Computed values

- Pt3IrSi4 (Pm): PBE average Ir-site bond length (10 nearest neighbors) 2.655 Å
- IrPdNi2Si2Ge2 (Pm): PBEsol average Ir-site bond length (10 nearest neighbors) 2.605 Å
- monoclinic IrNi₃GeSi₃ (Pm, No. 6): PBEsol average Ir-site bond length (10 nearest neighbors) 2.553 Å
- PtIrSi2 (P21/m): PBE average Ir-site bond length (10 nearest neighbors) 2.650 Å